Computed values

HfPtS4 in P2/m
functional: PBE+D3(BJ)
mean atomic volume: 20 Å^3/atom

Y₃Sc₂InN₆ in P2/m, +1.5% uniaxial strain along [100], other dimensions held
functional: HSEsol
calculated band gap E_g: 1.6 eV

Sc4Al3N7 in R-3m
functional: r²SCAN
calculated band gap E_g: 0.9 eV

Pt₂ZnCoO₄ in P2/m, -1% biaxial strain in the (100) plane
functional: GGA-PBEsol
largest Co–ligand distance in the first coordination shell: 1.884 Å
ε_⊥ (normal to the (100) plane): 1.037 %

NbW2PdSi5 in Cm
functional: rev-vdW-DF2
near-Fermi-level density of states (DOS, window half-width ≈ 0.2 eV): 0.433 states/eV per atom

SbVSe₄, nanosheet, +1.6% uniaxial strain in its plane, at right angles to a shortest lattice vector, other dimensions held
functional: GGA-PBEsol
electron work function: 5.3 eV

rutile TiO₂ in P4₂/mnm
functional: LDA
lowest optical-branch frequency at the BZ center (negative for an imaginary mode): 110.5 cm^-1
one-third of the trace of the high-frequency dielectric tensor: 8.029
orientationally averaged refractive index in the long-wavelength limit: 2.833
expt.: electronic permittivity 7.3 (rutile, square of refractive index), refractive index 2.584 (rutile, at 618 nm)

GeSb2SeTe3, sheet
functional: r²SCAN
remark: doubtful: it includes the strain energy of another functional's geometry
formation enthalpy: -0.1 eV per atom

CoAl₂O₄ spinel, +3.6% biaxial strain in the (001) plane
functional: PET-OMat-S (machine-learned potential)
strain energy E_s: 17.46 meV/atom
average in-plane normal stress (+ tensile, − compressive): 7.868 GPa

wurtzite AlN in P63mc
functional: PET-MAD-S 1.6 (machine-learned potential)
lowest optical-branch frequency at the BZ center (negative for an imaginary mode): 249.1 cm^-1

ordered In₀.₂₅Al₀.₇₅Sb in Amm2
functional: PET-MAD-S 1.6 (machine-learned potential)
lowest optical-branch frequency at the BZ center (negative for an imaginary mode): 33.81 cm^-1

Fe₂PdNi in Pmm2
functional: EAM (force field)
mean atomic volume: 13 Å^3/atom

Co₂TlF₆ in P1
functional: PBE+U
lattice parameter a: 5.042 Å
b lattice parameter: 5.140 Å
unit-cell parameter c: 10.07 Å

PbGeSiO6 in P2
functional: GGA-PBE
conduction-band effective mass: 0.65 m_0

Th2ZnN3 in Immm
functional: LDA
calculated band gap E_g: 0.0 eV

Sr₂ZrFeO₆ in Fm3̄m
functional: AM05
near-Fermi-level density of states (DOS, window half-width ≈ 0.2 eV): 0.366 states/eV per atom
DOS spin polarization near E_F: -99.98 %
maximum local spin moment: 1.595 Bohr magnetons

Cu₄In₃Sn in Pmm2, +2.4% uniaxial strain along [001], other dimensions held
functional: r²SCAN
⟨d_NN⟩: 2.662 Å
minimum distance from Sn to its nearest neighbors: 2.786 Å
largest Sn–ligand distance in the first coordination shell: 2.822 Å

GeSiN₂O in P2₁
functional: LDA+U
mean atomic volume: 13 Å^3/atom

WS2 in P63/mmc, +4.5% biaxial strain in the (0001) plane, other dimensions held
functional: SevenNet-0+D3(BJ) (machine-learned potential)
strain energy E_s: 57.27 meV/atom
average in-plane normal stress (+ tensile, − compressive): 10.75 GPa

Sr in Fm3̄m
functional: GGA-PBEsol
lattice parameter a: 5.911 Å
ρ: 2.818 g/cm^3
⟨d_NN⟩: 4.180 Å
minimum Sr–neighbor distance d_min: 4.180 Å
expt.: a = 6.05 Å (fcc), density 2.582 g/cm³ (293 K)

PdCoOSe in R3m, -1.5% uniaxial strain along [0001]
functional: GGA-PBEsol
lattice parameter a: 3.125 Å
unit-cell parameter c: 19.47 Å
ρ: 7.874 g/cm^3
⟨d_NN⟩: 2.041 Å
minimum distance from Co to its nearest neighbors: 2.013 Å
largest Co–ligand distance in the first coordination shell: 2.230 Å

In₂SbAsSe₃Te₃, nanosheet, on the lattice of Ga2SbAsSe3Te3
functional: LDA
remark: doubtful
ionization potential: 5.3 eV

FePtNi6 in P4/mmm, +1.5% uniaxial strain along [001]
functional: GGA-PBE
near-Fermi-level density of states (DOS, window half-width ≈ 0.2 eV): 1.268 states/eV per atom
DOS spin polarization near E_F: -68.15 %
maximum local spin moment: 2.880 Bohr magnetons
strain energy E_s: 1.257 meV/atom
σ_uniaxial (tensile > 0): 2.420 GPa

Bi₃SbSe₃Te₃ in R3m
functional: PET-MAD-S 1.6+D3(BJ) (machine-learned potential)
mean atomic volume: 31 Å^3/atom